Formula, System, Theory, Remark, Segregation energy relative to the most stable bulk Cu site (negative = bound) [eV]
interstitial O at the asymmetric 35.4° grain boundary (1 -4 1)/(-11 -4 5) (Σ27) in fcc Cu, "site ranked 2 of 91 from the most stable by a learned potential, 1.23 solute atoms per nm²", r2SCAN meta-GGA, not checked against measurements, -1.34